Computed values

r2SCAN+rVV10 predicts that monoclinic titanium tetrabromide has a shear modulus μ of 5 GPa and a tensile modulus of 13 GPa. r2SCAN, harmonic gives Cd15ZnO16 (space group Im-3m, cubic) (element: Zn) a one-dimensional root-mean-square displacement of zinc at 298 K from r2SCAN of 0.095 Å. r²SCAN gives CrB-type vanadium monoboride a surface energy of the most stable facet and termination in the B-rich limit of 4.07 J/m² and an electron work function for the energetically most favorable surface orientation and termination in the boron-rich limit of 3.83 eV. r²SCAN predicts that the (100) face of Ca4Ir6O19 (space group I23, cubic) has a work function φ of 5.3 eV. r2SCAN+U+rVV10 gives Ti4NbO8 (space group Cm, monoclinic) a calculated band-gap energy of 0.0 eV. r²SCAN gives olivine-type Mg2SiS4 a volumetric mass density of 2.43 g/cm3, an energy relative to competing phases of -44 meV per atom and a cohesive energy of the solid of 4.17 eV/atom. r²SCAN predicts that Pb16PdTi15O48 (space group I4mm) has an atomic volume of 13 Å³/atom. r²SCAN predicts that interstitial H in SrPt2In5 (space group Immm, orthorhombic) has a change in total cell magnetisation on addition of one hydrogen atom of 0.00 Bohr magnetons. r²SCAN gives FeSn4 (space group Cmme, orthorhombic) a shear modulus μ of 22 GPa and a tensile modulus of 58 GPa. RPBE gives the (0001) face of HfZrO (space group P3m1, trigonal) a DFT-RPBE adsorption energy E_ad of molecularly adsorbed NH3 of -0.34 eV. HSE predicts that Sr2BeN2 (space group I4/mmm, tetragonal) has a total magnetic moment per atom of 0.0 μ_B/atom. r2SCAN+rVV10 gives La2Ag2Sn3 (space group Cmcm, orthorhombic) a volumetric mass density of 7.76 g/cm3, an energy relative to competing phases of 10 meV per atom, a cohesive energy of the solid of 4.27 eV/atom and a density of states at the Fermi energy of 0.25 per eV per atom. r2SCAN+U gives CdV2O4 (space group I41/a) a formation energy of -2.2 eV/atom. r²SCAN predicts that Sr2ThO4 (space group Pbam) has an atomic volume of 17 Å³/atom. DD-r2SCANH with spin-orbit coupling gives calcite-type gallium borate a DD-r²SCANH E_g(min. direct) − E_g(fundamental) of 0.00 eV. r2SCAN+rVV10 predicts that the (201) face of In3Te2Se2 (space group C2/m, monoclinic) has a surface formation energy of 0.4 J/m². r2SCAN+U predicts that BaCo2V2O8 (space group I41/acd) has a total magnetic moment per atom of 0.0 μ_B/atom. HSE06+D3 predicts that Bi4Te3Se3 (space group R3m, rhombohedral) has an atomic volume of 30 Å³/atom. r²SCAN predicts that a neutral La vacancy in La2HgO4 (space group C2/m, monoclinic) has a change in net spin moment caused by a single vacancy of 1 Bohr magnetons. r2SCAN+rVV10 predicts that Bi2Ge3S6 (space group R3m) has a total magnetic moment per atom of 0.0 μ_B/atom. r²SCAN predicts that LaPt2Al (space group Pnma, orthorhombic) has a formation energy of -1.2 eV/atom. r²SCAN predicts that Zr2Ti3Ge4 (space group P2_1/c, monoclinic) has an atomic volume of 17 Å³/atom. r²SCAN gives the (0001) surface of ReRu3 (space group P63/mmc) a *H2O adsorption energy ΔE from r2SCAN of -0.61 eV, a *NH3 adsorption energy ΔE from r2SCAN of -1.11 eV and a H2O adsorption energy minus NH3 adsorption energy with the r2SCAN meta-GGA functional of 0.499 eV. r²SCAN predicts that TaAuBe (space group Cmcm, orthorhombic) has a volumetric mass density of 15.19 g/cm3, an energy relative to competing phases of -34 meV per atom, a cohesive energy of the solid of 5.33 eV/atom and a density of states at the Fermi energy of 0.29 per eV per atom.